First-principles data

r2SCAN+rVV10 gives amorphous SiH (density 1.691 g/cm³) (remark: a learned potential made the glass) a Young's modulus (Y) of 38.8 GPa, an average number of nearest neighbors per atom of 3.98, a mean bond length of 2.341 angstrom, a formation energy of 0.143 eV per atom and a hydrostatic pressure P of 0.92 GPa. r2SCAN+rVV10 gives amorphous B–C (77 at.% B and 23 at.% C, density 1.886 g/cm³) (remark: a learned potential made the glass) a Young's modulus (Y) of 208 GPa, an average number of nearest neighbors per atom of 4.80, a mean bond length of 1.727 angstrom, a formation energy of 0.394 eV per atom and a hydrostatic pressure P of -6.0 GPa.